Simulation summary

amorphous La2Si2O7, reaction Si-O + HF → Si-F + H-O of one molecule with one Si-O bond, at one 1.64 Å bond picked for a low product, with the attacked Si bonded to 4 O, and the leaving O to 1 Si and 2 La at angles of 96° and 108° to the bond; r²SCAN+rVV10 (remark: not checked against measurements; a learned potential made the glass; other bonds change too; the search is unsure in glasses with a metal); energy of the molecule beside the bond before it reacts (relative to the free gas and the empty glass): -0.86 eV
OSG network (SiCOH) of composition Si₂₂C₂₂O₃₃H₆₆ with as many CH3 groups as silicon atoms, reaction Si-CH3 + HBr → Si-Br + CH4 of one molecule with one Si-CH3 bond, a single 1.85 Å bond, picked for its low TS energy, between the attacked Si (bound to 2 O, 2 C) and the leaving C (bound to 3 H, 1 Si, angles to the bond 111°, 111°, 113°); rev-vdW-DF2 on r²SCAN+rVV10 geometries (remark: not checked against measurements; the glass is a bond-switching model); energy of the molecule beside the bond before it reacts (relative to the free gas and the empty glass): -0.31 eV
LaAlO₃ (amorphous), reaction La-O + CH3OH → La-OCH3 + H-O of one molecule with one La-O bond, one representative site: d(La–O) = 2.68 Å, attacked La neighbors 6 O, leaving O neighbors 1 Al + 3 La, ∠La–O–X = 92°, 100°, 141° from this bond; r²SCAN+rVV10 (remark: not checked against measurements; a learned potential made the glass; other bonds change too; the search is unsure in glasses with a metal); energy of the molecule beside the bond before it reacts (relative to the free gas and the empty glass): 1.79 eV
amorphous silicon oxycarbide with 9% C and no H (modelled as Si42C10O64), reaction Si-C + HCl → Si-Cl + H-C of one molecule with one Si-C bond, at one 1.97 Å bond picked for a low transition state, with the attacked Si bonded to 2 O and 2 C, and the leaving C to 4 Si at angles of 84°, 104° and 129° to the bond; r²SCAN on r²SCAN+rVV10 geometries (remark: not checked against measurements; the glass is a bond-switching model); energy of the molecule beside the bond before it reacts (relative to the free gas and the empty glass): -0.07 eV